DFT results

Crystal & Space group & Case & Method & Longest distance from Mo to its first shell of neighbours [Å] & Strain normal to the (010) plane [%] \\
\hline
WMo3Te8 & Pmm2, orthorhombic & -2% isotropic strain within the (010) plane & rVV10 & 2.754 & 1.181 \\